First-principles data

amorphous Al2O3 with 7.2 OH/nm², MoO2Cl2 adsorbed on a full inhibitor layer of butylamine (bound by BuNH2 + OH* → C4H10N* + H2O; 3.6 per nm²), less one molecule per cell,, 1.11 nm² surface unit cell, gas-phase pressure of 10 Pa | transition-state theory on rev-vdW-DF2//r2SCAN+rVV10 (remark: not checked against measurements; one patch of a glass that a learned potential made; the slab has a lower form; with estimated vibrations) | log10 of the equilibrium fractional coverage by the intact molecule, ignoring reactions (400 °C): -5.9
the gas-phase dissociative electron attachment e⁻ + RuCpH(CO)2 → RuCp(CO)2⁻ + H | B2GP-PLYP-D3(BJ)//ωB97X-D3(BJ) (remark: not checked against measurements) | thermochemical threshold energy at 0 K: 1.03 eV
zinc-blende Ge0.5Si0.5, Co_Ge, ordered cell, defect charge -1, defect density 1e20 cm⁻³, scattering by free carriers not included | r2SCAN + T-matrix and Boltzmann transport (remark: this method missed its lab check on dopants that give free carriers; rough, as its electronic state depends on the k-points; the real, disordered material conducts heat much less well; rough, as its distortion may be an artifact of one k-point) | mean phonon-defect scattering rate (0.5 THz): 0.15 ns⁻¹ | mean phonon-defect scattering rate (1 THz): 3.4 ns⁻¹ | mean phonon-defect scattering rate (1.5 THz): 37 ns⁻¹ | mean phonon-defect scattering rate (2 THz): 200 ns⁻¹ | mean phonon-defect scattering rate (3 THz): 64 ns⁻¹ | mean phonon-defect scattering rate (4 THz): 65 ns⁻¹
AlB2-type ZrB2 (space group P6/mmm), r2SCAN structure | LAK + Boltzmann transport with a constant mean free path (remark: the same calculation in r2SCAN missed its lab check) | ordinary weak-field Hall coefficient at 295 K (negative if electron-like) (field along a): -18.1 ×10⁻¹⁰ m³/C | ordinary weak-field Hall coefficient at 295 K (negative if electron-like) (field along c): -11.5 ×10⁻¹⁰ m³/C | ordinary weak-field Hall coefficient at 295 K (negative if electron-like) (averaged over directions): -15.9 ×10⁻¹⁰ m³/C
In-Ga-Zn oxide (amorphous, 1:3:6 metal atomic ratio), O atom (neighbours Ga at 1.79 Å (which has 4 O), Ga at 1.82 Å (4 O), Zn at 2.34 Å (5 O)), quenched, defect-free, sample ID 2, 1 eV broadening applied, energy calibrant: measured ZnO peak | r2SCAN with a full core hole (remark: such values missed their lab check; a learned potential made the glass) | onset of the O K-edge absorption (where the cross-section reaches 0.25 Mb): 532.07 eV | centroid of the O K-edge absorption (over 528 to 548 eV): 538.69 eV | peak energy of the O K-edge absorption (1st of 3 peaks): 534.5 eV | peak energy of the O K-edge absorption (2nd of 3 peaks): 540.0 eV | peak energy of the O K-edge absorption (3rd of 3 peaks): 545.3 eV
abstraction TaBr5(g) + CH3(g) → TaBr4(g) + CH3Br(g) | transition-state theory with Eckart tunneling on PW6B95-D3(BJ)//ωB97X-D3(BJ) (remark: not checked against measurements; strong spin-orbit coupling is left out) | log10 of the rate constant in cm³ molecule⁻¹ s⁻¹ (100 °C, high-pressure limit): -14.6 | log10 of the rate constant in cm³ molecule⁻¹ s⁻¹ (200 °C, high-pressure limit): -14.1 | log10 of the rate constant in cm³ molecule⁻¹ s⁻¹ (300 °C, high-pressure limit): -13.8 | log10 of the rate constant in cm³ molecule⁻¹ s⁻¹ (400 °C, high-pressure limit): -13.6
TaC (space group Fm-3m), Pt on Ta's site | r2SCAN meta-GGA (remark: not checked against measurements) | solution energy (against bulk Pt and bulk Ta): 5.38 eV
free-standing wurtzite (P6_3mc) GaN(10-10) slab with 6 cation layers, 2×1 slab model with a 33 Å² cross section, 2 NH3 added to each of its two faces | one-shot HSE06 on r2SCAN+rVV10 orbitals and geometries (remark: not checked against measurements; sensitive to the arrangement of H; the k-mesh can miss a band edge) | electron affinity (from the bulk band edge, mean of both faces): 2.72 eV
initially bare Mo(110), after adsorbing 14.3 Cl per nm², 0.84 nm² cell | r2SCAN+rVV10 (remark: a rebuilt layer, which a real surface needn't reach; from a provisional projection) | mean Cl-Mo ICOHP (added Cl bonded to 3 Mo): -2.17 eV | mean Cl-Mo bond order ICOBI (added Cl bonded to 3 Mo): 0.31
the reaction Rh(acac)(CO)2(g) + 5/2 H2(g) → Rh(s) + 4 CO(g) + 3 CH4(g), acac: acetylacetonate | r2SCAN+rVV10//rev-vdW-DF2 (remark: this method missed its lab check, putting depositions too far uphill) | electronic reaction energy: 1.31 eV | reaction free energy with each gas at 1 bar (200 °C): -1.31 eV | reaction free energy with each gas at 1 bar (300 °C): -1.86 eV | reaction free energy with each gas at 1 bar (400 °C): -2.39 eV
electron-attachment-induced cleavage of vapor-phase RuBr2(CO) into neutral RuBr(CO) and the atomic bromine anion | r2SCAN-D4//ωB97X-D3(BJ) (remark: not checked against measurements; a ground state's spin is unsure) | thermochemical threshold energy at 0 K: -0.13 eV
H2O2 + Si(OH)(SiH3)3 reaction yielding H2O + Si(OH)(SiH3)2(OSiH3) in water, 1 M undissociated species in pure water, implicit solvent only | DLPNO-CCSD(T)/CBS//B3LYP-D4 plus ωB97M-V/SMD solvation (remark: checked against only a few measurements) | Gibbs energy of reaction at 25 °C: -525.8 kJ/mol
Cu3Au-type Ir3Ti, crystal structure from r2SCAN | LAK | product ρλ of resistivity and mean free path (constant mean free path): 8.42 ×10⁻¹⁶ Ω m²
a-Si3N4 with 4.3 NH2/nm² and 4.3 NH/nm², reaction [C4H10O3Si]H* + Hf(NMe2)4 → [C4H10O3Si]Hf(NMe2)3* + HNMe2 (Hf(NMe2)4 = tetrakis(dimethylamido)hafnium) at a full inhibitor layer of butyltrihydroxysilane (bound by Si(nBu)(OH)3 + NH2* → SiC4H11O3* + NH3; 3.4 per nm²), less one molecule per cell,, cell footprint 1.16 nm² | optB88-vdW//r2SCAN+rVV10 (remark: not checked against measurements; its edge-sharing tetrahedra may be unusually reactive; one patch of a glass that a learned potential made; the reference layer relaxed to a lower form; the slab has a lower form) | reaction energy (from the separated reactants to the adsorbed products): -2.18 eV
reaction NBr(g) → N(g) + Br(g) | B2GP-PLYP-D3(BJ)//ωB97X-D3(BJ) (remark: not checked against measurements) | bond dissociation energy at 0 K: 2.04 eV
Pt(111) with adsorbed CH3CH | rev-vdW-DF2 | shortest bond from adsorbate C to surface Pt: 2.06 Å | longest C-H bond length within the adsorbate: 1.11 Å | C-C bond length within the adsorbate: 1.50 Å